First-principles data

compound	system	method	remark	standard Gibbs free energy change at 25 °C [kJ mol⁻¹]
aqueous conversion of [VOF(OH)(H2O)3]⁺ (distorted octahedral, singlet) to [VOF(OH)(H2O)2]⁺ (trigonal bipyramidal, singlet)	balanced with H2O(l)	r²SCAN-D4/SMD//B3LYP-D4 with no outer waters	not checked against measurements	15.5
the aqueous conversion of C4H5O4⁻ (singlet, protonated at carboxyl O) to C4H5O4⁻ (singlet, closed by a hydrogen bond from an acidic OH to another of its oxygens, protonated at carboxyl O)	ligand, in any protonation state: succinate	ωB97M-V/SMD//B3LYP-D4 with no outer waters	not checked against measurements	-16.4
aqueous conversion of [FeCl(OH)(H2O)4] (octahedral, quintet) to [FeCl(OH)(H2O)3] (trigonal bipyramidal, quintet)	balanced with H2O(l)	LC-ωPBE-D3(BJ)/SMD//B3LYP-D4 with no outer waters	not checked against measurements	-16.5
aqueous conversion of [Co(C4H5O6)(H2O)4]⁺ (octahedral, quartet, ligand bound by 1 alcohol OH and 1 carboxyl O, protonated at alcohol O, carboxyl O and coordinated alcohol O) to [Co(C4H5O6)(H2O)3]⁺ (octahedral, quartet, ligand bound by 2 alcohol OH and 1 carboxyl O, protonated at carboxyl O and coordinated alcohol O ×2)	balanced by liquid water; ligand, in any protonation state: L-tartrate	r²SCAN-D4/SMD//B3LYP-D4 with no outer waters	not checked against measurements	12.7
aqueous conversion of [Fe(CN)5(H2O)]³⁻ (octahedral, singlet, ligand bound by 5 C) to [Fe(CN)5]³⁻ (square pyramidal, singlet, ligand bound by 5 C)	balanced by liquid water; ligand, in any protonation state: cyanide	PBE0-D3(BJ)/SMD//B3LYP-D4 with no outer waters	not checked against measurements; a species may have a lower form	18.5
aqueous conversion of [La(C5H7O2)(H2O)7]²⁺ (tricapped trigonal prismatic, singlet, ligand bound by 2 carbonyl O) to [La(C5H7O2)(H2O)6]²⁺ (square antiprismatic, singlet, ligand bound by 2 carbonyl O)	balanced by liquid water; ligand, in any protonation state: acetylacetonate	ωB97M-V/SMD//B3LYP-D4 with no outer waters	not checked against measurements	0.5
aqueous conversion of [Si(C4H3O6)(OH)3]²⁻ (trigonal bipyramidal, singlet, ligand bound by 1 alcohol O and 1 carboxyl O, protonated at alcohol O) to [Si(C4H3O6)(OH)3]²⁻ (tetrahedral, singlet, ligand bound by 1 alcohol O, protonated at alcohol O)	ligand, in any protonation state: L-tartrate	PBE0-D3(BJ)/SMD//B3LYP-D4 with no outer waters	not checked against measurements	8.1
aqueous conversion of [Hf(SO3)(OH)2(H2O)3] (pentagonal bipyramidal, singlet, ligand bound by 2 O) to [Hf(SO3)(OH)2(H2O)2] (octahedral, singlet, ligand bound by 2 O)	balanced by liquid water; ligand, in any protonation state: sulfite	LC-ωPBE-D3(BJ)/SMD//B3LYP-D4 with no outer waters	not checked against measurements	-7.0
aqueous conversion of [CaCl(H2O)6]⁺ (pentagonal bipyramidal, singlet) to [CaCl(H2O)5]⁺ (octahedral, singlet)	balanced with H2O(l)	PBE0-D3(BJ)/SMD//B3LYP-D4 with no outer waters	not checked against measurements	-7.9
aqueous conversion of [PbCl2(H2O)] (trigonal pyramidal, singlet) to [PbCl2] (bent, singlet)	balanced with H2O(l)	PBE0-D3(BJ)/SMD//B3LYP-D4 with no outer waters	not checked against measurements	8.7
aqueous conversion of [Cd(C6H5O7)(H2O)5]⁻ (capped trigonal prismatic, singlet, ligand bound by 1 alcohol OH and 1 carboxyl O, protonated at coordinated alcohol O) to [Cd(C6H5O7)(H2O)4]⁻ (capped octahedral, singlet, ligand bound by 1 alcohol OH and 2 carboxyl O, protonated at coordinated alcohol O)	balanced by liquid water; ligand, in any protonation state: citrate	PBE0-D3(BJ)/SMD//B3LYP-D4 with no outer waters	not checked against measurements	-1.1
aqueous conversion of [Ga(C3H4N2)(OH)(H2O)4]²⁺ (octahedral, singlet, ligand bound by 1 ring N, protonated at ring N) to [Ga(C3H4N2)(OH)(H2O)3]²⁺ (trigonal bipyramidal, singlet, ligand bound by 1 ring N, protonated at ring N)	balanced by liquid water; ligand, in any protonation state: imidazole	LC-ωPBE-D3(BJ)/SMD//B3LYP-D4 with no outer waters	not checked against measurements	5.7